Simulation summary

crystal & symmetry & system & method & remark & result \\
\hline
gallium nitride & - & Ti interstitial defect (Ti_i), net magnetization 0 μB (q = +4), 1 μB (q = +3) & HISS + one-dimensional multiphonon theory with HSE06 coupling & an unsure charge correction; the repulsion is overstated; such values missed their lab check badly, and real capture can be far faster & direct multiphonon capture cross-section at 300 K (hole capture at charge +3) 3e-22 cm² \\
m-hafnium oxide & - & Hg atom occupying a Hf lattice site (HgHf), net magnetization 0 μB (q = 0), 1 μB (q = -1) & HISS + one-dimensional multiphonon theory with HSE06 coupling & a lower electronic state was found; the carrier changes its orbital on the way; one vibration describes it poorly; the host also self-traps holes; near or past the s-wave limit, so it only shows fast capture; such values missed their lab check badly, and real capture can be far faster & direct multiphonon capture cross-section at 300 K (hole capture at charge -1) 4.4e-15 cm² \\
zincblende SiGe & - & Hg atom occupying a Si lattice site (HgSi), ordered alloy, total magnetic moment 1 μB for q = -1 and 0 μB for q = -2 & DD-r2SCAN + one-dimensional multiphonon theory with HSE06 coupling & other routes probably dominate; such values missed their lab check badly, and real capture can be far faster & direct multiphonon capture cross-section at 300 K (electron capture at charge -1) 3.2e-21 cm² \\
IGZO & P2/m, #10 & Se atom occupying an O lattice site (SeO), cation-ordered structure, O site coordinated by 1 Ga + 3 In, average distance 2.15 Å, total magnetic moment 1 μB for q = +1 and 0 μB for q = 0, metastable configuration for q = +1 & r2SCAN + one-dimensional multiphonon theory with HSE06 coupling & one charge is never the lowest (negative U); other routes probably dominate; depends on where the coupling is taken; such values missed their lab check badly, and real capture can be far faster & direct multiphonon capture cross-section at 300 K (electron capture at charge +1) 1.5e-21 cm² \\
aluminum nitride & - & Ni atom occupying an Al lattice site (NiAl), net magnetization 2 μB (q = -1), 1 μB (q = -2) & DD-r2SCAN + one-dimensional multiphonon theory with HSE06 coupling & other routes probably dominate; such values missed their lab check badly, and real capture can be far faster & direct multiphonon capture cross-section at 300 K (electron capture at charge -1) 5.6e-20 cm² \\
α-alumina & R-3c, #167 & Hf atom occupying an Al lattice site (HfAl), net magnetization 0 μB (q = -1), 1 μB (q = -2) & r2SCAN + one-dimensional multiphonon theory with HSE06 coupling & one charge would lose its carrier to a band; depends on where the coupling is taken; such values missed their lab check badly, and real capture can be far faster & direct multiphonon capture cross-section at 300 K (electron capture at charge -1) 3.9e-24 cm² \\
beta-silicon nitride & P6_3/m, #176 & P–H complex (P_Si–H_i), net magnetization 1 μB (q = -1), 0 μB (q = -2) & HSE06 + one-dimensional multiphonon theory & it has rearranged away from the named sites; one charge is never the lowest (negative U); such values missed their lab check badly, and real capture can be far faster & direct multiphonon capture cross-section at 300 K (electron capture at charge -1) 1.9e-18 cm²; direct multiphonon capture cross-section at 150 K (electron capture at charge -1) 2.5e-19 cm²; direct multiphonon capture cross-section at 450 K (electron capture at charge -1) 5.3e-18 cm²; direct multiphonon capture coefficient at 300 K (electron capture at charge -1) 2.7e-11 cm³/s; activation energy of the capture cross-section near 300 K (electron capture at charge -1) 0.07 eV \\
α-quartz SiO2 & P3221 & Hf on Si's site next to interstitial H, net spin 1 μB at charge 0 and 0 μB at charge -1, in a metastable form at charge 0 & HISS + one-dimensional multiphonon theory with HSE06 coupling & one charge is never the lowest (negative U); one vibration describes it poorly; near or past the s-wave limit, so it only shows fast capture; depends on where the coupling is taken; such values missed their lab check badly, and real capture can be far faster & direct multiphonon capture cross-section at 300 K (electron capture at charge 0) 3.5e-15 cm² \\